compound & space group & theory & result & expt. \\
\hline
Na2CaSnS4 & I-42m & hybrid DFT (HSE06) & calculated minimum direct band gap 3.55 eV & - \\
Ba2YPaO6 & Fm-3m & hybrid DFT (HSE06) & calculated minimum direct band gap 5.56 eV & - \\
Cs4PtCO3 & Cm & hybrid DFT (HSE06) & calculated minimum direct band gap 3.05 eV & - \\
FeO(OH) & Imm2 & hybrid DFT (HSE06) & calculated minimum direct band gap 4.02 eV & - \\
NaVF3 & Fdd2 & hybrid DFT (HSE06) & calculated minimum direct band gap 3.73 eV & - \\
Rb2MgF6 & P2/m & PBE0 & calculated minimum direct band gap 5.06 eV; ρ 3.07 g/cm³ & - \\
K2SO4 & P63mc & hybrid DFT (HSE06) & calculated minimum direct band gap 6.65 eV & - \\
CrVF5 & C2/c & hybrid DFT (HSE06) & calculated minimum direct band gap 2.93 eV & - \\
Tl3AsO4 & P63 & DFT (PBE) & calculated minimum direct band gap 2.81 eV & - \\
AgVP2Se6 & C2 & DFT (PBE) & calculated minimum direct band gap 0.10 eV & - \\
RbTl4F5 & R3 & PBE0 & calculated minimum direct band gap 5.35 eV; ρ 5.50 g/cm³ & - \\
Cs2HgPt2Se4 & Fmmm & HSEsol & calculated minimum direct band gap 1.52 eV; ρ 7.04 g/cm³; E_hull (compound itself excluded from the hull) 94 meV/atom & - \\
BiCdS2Cl & Pnma & hybrid DFT (HSE06) & calculated minimum direct band gap 2.82 eV & - \\
AgBiSeCl2 & Cmcm & hybrid DFT (HSE06) & calculated minimum direct band gap 1.96 eV & - \\
Mn4Fe3S8 & I-4m2 & r2SCAN+rVV10 & calculated minimum direct band gap 0.56 eV & - \\
K2SnGeF6 & R3 & hybrid DFT (HSE06) & calculated minimum direct band gap 5.40 eV & - \\
Ca2YSbO6 & R-3 & hybrid DFT (HSE06) & calculated minimum direct band gap 6.18 eV; ρ 4.82 g/cm³; E_hull (compound itself excluded from the hull) 23 meV/atom & - \\
KAsO3 & C2221 & hybrid DFT (HSE06) & calculated minimum direct band gap 5.62 eV; ρ 2.96 g/cm³; E_hull (compound itself excluded from the hull) 27 meV/atom & - \\
CsAuAs & Cmce & hybrid DFT (HSE06) & calculated minimum direct band gap 1.51 eV & - \\
Li2ThF6 & P321 & hybrid DFT (HSE06) & calculated minimum direct band gap 9.33 eV & - \\
Tl2Sn2S3 & C2/c & hybrid DFT (HSE06) & calculated minimum direct band gap 1.51 eV & - \\
CrAs2O7 & P1 & r2SCAN+U & calculated minimum direct band gap 0.42 eV & - \\
Cs2AgSbBr6 double perovskite & Fm-3m & HSEsol & calculated minimum direct band gap 2.61 eV; calculated energy gap including spin-orbit interaction 1.36 eV; ρ 4.74 g/cm³; E_hull (compound itself excluded from the hull) 3 meV/atom & band gap = 1.64 eV (double perovskite, indirect) \\
antifluorite K2O & - & hybrid DFT (HSE06) & calculated minimum direct band gap 3.66 eV & - \\